Calculated properties

| Formula | Case | Functional | Remark | log10 of the reaction rate per free site in s⁻¹ from the gas phase at 1 Torr and 25 °C | log10 of the reaction rate per free site in s⁻¹ from the gas phase at 1 Torr and 250 °C | log10 of the reaction rate per free site in s⁻¹ from the gas phase at 1 Torr and 600 °C | Base-10 logarithm of the first-order rate constant in s⁻¹ for reaction of the adsorbed reactant at 25 °C | Base-10 logarithm of the first-order rate constant in s⁻¹ for reaction of the adsorbed reactant at 250 °C | Base-10 logarithm of the first-order rate constant in s⁻¹ for reaction of the adsorbed reactant at 600 °C |
|---|---|---|---|---|---|---|---|---|---|
| α-cristobalite SiO2(101) slab terminated by 4.9 single Si–OH groups per nm² of surface | etch step (*O)3SiF + COF2(g) → (*O)2SiF2 + *OCOF (COF2 breaking the Si-O back bond), 1.63 nm² surface cell | transition-state theory on HSE06-D3(BJ)//r2SCAN+rVV10 with a ωB97M-V cluster correction | r2SCAN+rVV10 missed its lab check on barriers | -27.4 | -15.3 | -8.7 | -22.6 | -8.0 | -0.3 |